r2SCAN predicts that GaZn₂SrGe (#107) has a formation energy from the elements of -0.45 eV/atom.
r2SCAN gives VZrGe (#139) a formation energy from the elements of -0.76 eV/atom.
r2SCAN+rVV10 predicts that NpAcRb₂Se₄ (#10) has a formation energy from the elements of -1.93 eV/atom.
r2SCAN+rVV10 predicts that LaLiFr₂Br₆ (#225) has a formation energy from the elements of -2.09 eV/atom.
r2SCAN predicts that TmMn6Ga2Sn4 (P6/mmm) has a formation energy from the elements of -0.23 eV/atom.
r2SCAN gives Zn₄MgLa₂Si₃ (#115) a formation energy from the elements of -0.46 eV/atom.
r2SCAN predicts that Sn₃PdIr₂La₃ (#189) has a formation energy from the elements of -0.90 eV/atom.
r2SCAN gives VFe2Co (P4/mmm) a formation energy from the elements of -0.09 eV/atom.
r2SCAN+rVV10 predicts that Ag₂YTe₃ (#12) has a formation energy from the elements of -0.67 eV/atom.
r2SCAN+U predicts that VYF₆ (#225) has a formation energy from the elements of -3.79 eV/atom.
r2SCAN gives Zr4Rh3Pt (Pm) a formation energy from the elements of -0.94 eV/atom.
r2SCAN predicts that CoHfB₃ (#63) has a formation energy from the elements of -0.66 eV/atom.
r2SCAN predicts that ScPtF₇ (#14) has a formation energy from the elements of -2.71 eV/atom.
r2SCAN gives Y2OsB6 (Pbam) a formation energy from the elements of -0.71 eV/atom.
r2SCAN+U gives TaFeCa₂O₆ (#11) a formation energy from the elements of -3.00 eV/atom.
r2SCAN+rVV10 gives C4H7GaO8 (Ibam) a formation energy from the elements of -1.05 eV/atom.